{"compound": "Co₁₅B₁₆As", "space_group": "Cm", "system": "As at infinite dilution", "method": "r²SCAN", "remark": "with the As on B", "solution energy E_sol of the solute [eV]": 3.15, "dopant solution enthalpy ΔH_sol at the solid solubility limit [eV]": 3.57, "solute misfit volume ΔV [Å³]": 10.7, "vacancy–solute binding energy Eb [eV]": 1.82}
{"compound": "Hf₆Ir₇Al₁₆", "space_group": "Fm3̄m", "method": "r²SCAN", "net magnetic moment μ [μB/atom]": 0.00}
{"compound": "Ti₅TaC₃", "space_group": "C2/m", "system": "(010) surface", "method": "r²SCAN", "work function Φ [eV]": 3.44}
{"compound": "ordered Zr₀.₉₃₇₅Ti₀.₀₆₂₅O₂", "space_group": "P1", "system": "(101) surface", "method": "r²SCAN", "surface energy σ [J m-2]": 1.40}
{"compound": "Sr2Nb2O7", "space_group": "Cmc21", "method": "DD-RSH-CAM with spin-orbit coupling", "calculated band gap Eg [eV]": 5.41, "lab value": "band gap = 3.9 eV (layered perovskite)"}
{"compound": "NdRh₂P", "space_group": "Cmcm", "method": "r²SCAN", "remark": "4f moments left out", "net magnetic moment μ [μB/atom]": 0.00}
{"compound": "RuIn7Ga8Sb16", "space_group": "I-42m", "method": "r2SCAN+rVV10", "ΔEf [eV atom⁻¹]": -0.12}
{"compound": "YRuB2", "space_group": "Pnma", "system": "(101) surface", "method": "r²SCAN", "work function Φ [eV]": 2.43}